Calculated properties

crystal; symmetry; theory; plasma frequency [eV]; v_F,rms [×10⁵ m/s]; figure of merit ρ_0λ [×10⁻¹⁶ Ω m²]; smallest principal plasma frequency [eV]; highest plasma frequency ω_p in any direction [eV]; ρλ product along the best axis [×10⁻¹⁶ Ω m²]
ZrPd2Zn3; P4mm, No. 99; r2SCAN; 5.21; 5.88; 11.6; 4.27; 5.63; 9.68